Computed values

At the r²SCAN+rVV10 level, one palladium atom on an unsupported, defect-free monolayer of 1H-MoTe2 (at the energy maximum along the penetration reaction coordinate) shows a distance from the sheet's mid-plane of 1.61 Å, a Bader effective charge of Pd, positive for electron loss of -0.56 e, a Hirshfeld-partitioned spin magnetization on Pd of 0.00 Bohr magnetons, a total magnetization of 0 Bohr magnetons, a shortest Pd–Te interatomic distance of 2.45 Å and a shortest Pd–Mo interatomic distance of 2.73 Å. According to optB88-vdW//r²SCAN+rVV10, the reaction Cl* + PH2(tBu) → PH(tBu)* + HCl (PH2(tBu) = (tert-butyl)phosphine) on Cl-passivated Si(100)-2×1 with each dimer atom bonded to one Cl (1.18 nm² periodic slab model) (remark: r2SCAN+rVV10 missed its lab check on barriers; a higher saddle may lie on the way; the saddle may be that of another motion) has an activation barrier from the adsorbed state of 1.12 eV and a transition-state energy referenced to the reactants at infinite separation of 0.73 eV. At the r²SCAN+rVV10 level, bis(ethylcyclopentadienyl)ruthenium adsorbed on a full inhibitor layer of dichlorodimethylsilane (bound by SiMe2Cl2 + H* → SiC2H6Cl* + HCl; 2.8 per nm²), less one molecule per cell, on a-SiO2 (4.1 OH/nm²) (1.45 nm² periodic slab model) (remark: not checked against measurements; one patch of a glass that a learned potential made; the slab has a lower form) shows a ΔE_ads for the molecularly adsorbed state (negative = stable) of -0.84 eV. According to optB88-vdW//r²SCAN+rVV10, the reaction [C2H3O2]* + Mo(C6H6)2 → [C2H3O2]Mo(C6H6)* + C6H6 at a full inhibitor layer of acetic acid (bound by AcOH → C2H3O2* + ½ H2; 5.6 per nm²), less one molecule per cell, on bare TiN(100) (1.78 nm² cell) (remark: not checked against measurements; a structure isn't fully relaxed) has an energy of the separated products relative to the separated reactants of -0.93 eV. According to PBEsol on r²SCAN geometries, a Ti vacancy (in the electrode's outer plane that the polarization points towards; nearest its centre are N at 2.1 Å, N at 2.1 Å and N at 2.1 Å) in a stack of orthorhombic Hf0.5Zr0.5O2 sandwiched between two TiN(111) electrodes with 5.6 extra O/nm² (remark: atoms' shifts narrowly missed their lab check; one small model of the interface; the oxide has a head-to-head domain wall) has an initial-state Ti 2p core-electron binding energy shift (ΔCEBE) induced by the defect on one atom lying 3.0 Å from its centre, the higher in value of 2 classes at that radius of 0.16 eV, a defect-induced initial-state Hf 4f core-level shift for one atom 3.2 Å from the defect center of -0.28 eV and a defect-induced initial-state Hf 4f core-level shift for one atom 3.3 Å from the defect center of -0.17 eV. At the HSE06 on r²SCAN geometries level, an O atom (bonded to 1 In and 2 Ga; 2.63 Å from the defect) at interstitial H (charge -1; as H on metal; nearest metals Zn at 1.7 Å, Ga at 1.7 Å, Zn at 2.8 Å, Zn at 2.9 Å and Ga at 3.1 Å) in amorphous In-Ga-Zn oxide (In:Ga:Zn = 5:1:3) (remark: such values missed their lab check; a learned potential made the glass; usually not the lowest form at this charge; includes a lasting rearrangement of the glass) shows a ¹⁷O NMR quadrupolar coupling parameter C_Q of 4.97 MHz. According to rev-vdW-DF2, SiHOC(CH3)(CHC(CH3)(O))* → acac* + SiH* on Ir(211) (acac: acetylacetonate) (remark: this method missed its lab check) has an E_TS − E_IS, with the adsorbed reactant as initial state of 0.52 eV. According to DFT (r2SCAN), an O atom (bonded to 2 In and 2 Zn; 3.59 Å from the defect) at interstitial H (charge +1; as a hydroxyl; nearest metals Zn at 2.3 Å, Ga at 2.5 Å, In at 2.6 Å, Zn at 2.8 Å and In at 2.9 Å) in amorphous InGaZnO4 of low density (5.53 g/cm³) (remark: such values missed their lab check; a learned potential made the glass) has a ¹⁷O NMR quadrupolar coupling parameter C_Q of 3.59 MHz and an asymmetry parameter η of the electric field gradient tensor of 0.82. At the rev-vdW-DF2 level, CH3NC(CH3)N(ads) → CH3C(N)NCH2(ads) + H(ads) on the Cu(111) surface (remark: this method missed its lab check) shows an E_TS − E_IS, with the adsorbed reactant as initial state of 1.24 eV. At the RPBE ΔSCF on r²SCAN+rVV10 geometries level, a C atom (in C4F5; bonded to F and 2 C, and to Si of the surface) of reacted hexafluorobutadiene (split into C4F5 (on Ni and Si) and F (on Si)) on clean NiSi(010) slab (Miller indices referred to the Pnma cell with b shortest) (coverage = 0.89/nm2) (remark: not checked against measurements; the thin slab distorts; the surface is metastable, as it has a lower form; other products may be lower) shows a core-level C 1s binding-energy shift (relative to C bonded to 2 C and F in gaseous C4F6, after adding the adsorbate-free surface's work function) of -3.61 eV. According to rev-vdW-DF2, SiH3NMe2 adsorbate on the bare Rh(111) surface (coverage 1.01 per nm², reacted: split into SiC2H6N (on Rh) and 3 × H (on Rh), 3 Si-H bonds opened) has a d_min(Si_ads-Rh_surf) of 2.28 Å. At the r²SCAN-D4//ωB97X-D3(BJ) level, dissociative electron capture by gaseous TaH2F to give TaHF⁻ and atomic hydrogen (remark: not checked against measurements) shows a 0 K thermochemical limit for the reaction of 2.41 eV. At the DFT (r2SCAN) level, a Ga atom (bonded to 4 O; 3.00 Å from the defect) at an O vacancy holding one H (charge +1; as H on metal; the missing O was bonded to 4 Zn; nearest metals Zn at 1.8 Å, Zn at 2.0 Å, Zn at 2.5 Å, Zn at 3.0 Å and Ga at 3.0 Å) in amorphous ternary oxide containing gallium and zinc in a mole ratio of 1 to 2 (remark: such values missed their lab check; a learned potential made the glass) shows a nuclear quadrupole coupling constant C_Q of ⁷¹Ga of -14.4 MHz and an asymmetry parameter η of the electric field gradient tensor of 0.85. According to r²SCAN ΔSCF on r²SCAN+rVV10 geometries, a surface N atom (bonded to 2 Si, and to Al of the adsorbate; 1.4 Å below the adsorbate-free surface's top heavy atom) beside the adsorbed product of the step N-H* + AlEt3 → N-AlEt2* + C2H6 on β-Si3N4(0001) with 6.0 NH2 and 6.0 NH per nm² (coverage 0.67 per nm²) (remark: its lab check passed, but had no case like this; the product may have lower forms) has a binding energy E_b of the nitrogen 1s level with respect to the vacuum level of the surface without adsorbates (calibrated to one measured line) of 399.82 eV, an E_B(N 1s) − E_B(substrate N 1s) of -0.60 eV, a N 1s core-level shift excluding final-state screening, relative to the same line of the substrate of -0.62 eV and a N 1s XPS shift due to final-state effects, measured from the substrate's own peak of 0.02 eV. According to r²SCAN on HSE06 geometries, a P_O center in beta-Ga2O3 (C2/m) (charge +2, spin 1/2, on the O site with 3 Ga at a mean 1.91 Å, about C1 symmetry, nucleus: O with 4 Ga at 1.89 to 2.14 Å, 3.03 Å from the atom with the most spin) (remark: this charge is never the stable one; in a test radical the isotropic part was over 25% off the all-electron value) has a ¹⁷O isotropic hyperfine coupling constant of -20.5 MHz and an electron–nuclear dipolar coupling constant T for ¹⁷O (A∥ = A_iso + 2T) of -7.19 MHz. At the HISS + one-dimensional multiphonon theory with HSE06 coupling level, the V_C–Ti_Si center in 4H-SiC (hk pair with h on the C sublattice and k on the Si sublattice, net magnetic moment 0 μB when the charge is 0 and 1 μB when it is -1) (remark: the spin is unsure; a lower electronic state was found; from an extrapolated curve; such values missed their lab check badly, and real capture can be far faster) shows an electron capture cross section by direct multiphonon emission at room temperature for the defect in charge state 0 of 7.5e-21 cm². According to r²SCAN+rVV10//rev-vdW-DF2, F atom adsorbed on Mo(110) at an O precoverage of 8.0 nm⁻² (periodic surface cell of 1.12 square nanometres) (remark: the same calculation in rev-vdW-DF2 missed its lab check on clean surfaces) has a binding energy to the surface (negative if bound) of -5.01 eV and a coverage-induced change in adsorption energy from the clean surface (positive if weaker) of 0.13 eV. At the HSE06 on r²SCAN+rVV10 geometries level, rutile TiO2 ((110) film strained 25% of the way to the lattice of WO2, space group Imma) (remark: not checked against measurements) shows a computed band gap of 3.45 eV. According to optB88-vdW//rev-vdW-DF2, the reaction Ru(EtCp)(dmpd)* + O* → Ru(dmpd)* + cyclo[C(CH2CH3)(O)CHCHCHCH]* on Ru(0001) precovered with 7.5 O per nm² (1.59 nm² cell, dmpd: 2,4-dimethylpentadienyl) (remark: the same calculation in rev-vdW-DF2 missed its lab check on clean surfaces' barriers; the path may rise further; only an estimate, as no saddle converged) has an activation barrier with respect to the separately adsorbed reactants of 2.45 eV. At the LAK on r²SCAN geometries level, an O atom (bonded to 4 In; 2.66 Å from the defect) at an O vacancy holding two H (charge 0; as two H on metals; the missing O was bonded to 4 In; nearest metals In at 2.1 Å, In at 2.4 Å, In at 2.7 Å, In at 2.8 Å and In at 3.5 Å) in amorphous In2O3 (remark: such values missed their lab check; a learned potential made the glass; includes a lasting rearrangement of the glass) shows a ¹⁷O NMR quadrupolar coupling parameter C_Q of 2.05 MHz. At the ωB97M-V/SMD//B3LYP-D4 level, the reaction Si(CH3)3(OSiH3) + NH2OH → Si(CH3)3(ONH2) + SiH3(OH) in aqueous solution (undissociated species, c = 1 mol/L, pure H2O as implicit solvent only) (remark: checked against only a few measurements) shows a change in Gibbs energy on reaction at 25 °C of 17.8 kJ/mol and an electronic energy of reaction of 20.5 kJ/mol. According to HSE06 on r²SCAN+rVV10 geometries, Hf0.25Zr0.75O2:Ce (3.12 cat%) in the monoclinic P21/c phase (zero stress, one Zr24Hf7CeO64 special quasirandom structure (SQS)) (remark: not checked against measurements) has a computed band gap (counting any defect levels) of 4.10 eV. According to DFT (r2SCAN), substitutional Si on the Al site at the Σ3 (112)[1-10] symmetric tilt grain boundary of CsCl-type IrAl (A = 0.88 nm² per solute) (remark: not checked against measurements) has an impurity segregation energy at the most favourable site with respect to a substitutional lattice site in bulk IrAl (negative = exothermic) of -0.49 eV. According to transition-state theory on HSE06-D3(BJ)//r²SCAN+rVV10, the etch step *TiF2 + HCl(g) → *TiF2-Cl + H (on 1 O) (HCl splitting its H-Cl bond) on (110)-oriented rutile TiO2 whose fluorinated surface holds 5.2 terminal and 5.2 bridging F ligands per square nanometre (site with one Ti initially coordinated to four O (1.86, 1.90, 1.90, 2.02 Å) and two F (1.97, 1.97 Å), 1.15 nm² surface cell) (remark: not checked against measurements; a lower path may exist; a surface atom is also pulled from its site; sensitive to the slab's thickness; the surface is metastable, as it has a lower form) has a log10 of the pseudo-first-order rate constant in s⁻¹ per free site, from the gas at 1 Torr and 25 °C of -18.8, a log10 of the pseudo-first-order rate constant in s⁻¹ per free site, from the gas at 1 Torr and 250 °C of -9.9, a log10 of the pseudo-first-order rate constant in s⁻¹ per free site, from the gas at 1 Torr and 600 °C of -5.1, a log10 of the unimolecular rate constant in s⁻¹ at 25 °C, adsorbed state to transition state of -13.6 and a log10 of the unimolecular rate constant in s⁻¹ at 250 °C, adsorbed state to transition state of -3.2.